Computed values

When the band of the bend of OH bonded to Si (the highest in wavenumber of 4 such; one mode per cell) at the reacting site after the step O-Ru(C5H5)* + HCOOH → O-Ru(O2CH)* + CpH (earlier: RuCp2 binds at O-H and loses Cp as CpH) on α-cristobalite SiO2(101) surface with 4.9 single silanol groups per nm² (cell area 1.6 nm²) is calculated with DFT (PBEsol) (remark: not checked against measurements; the product may have lower forms), the integrated IR absorption intensity per cell, polarised along the surface normal is 11 km/mol.